First-principles data

crystal	space group	theory	formation energy from the elements [eV per atom]
Ba4Bi2O	I4mm, #107	DFT-r2SCAN	-1.71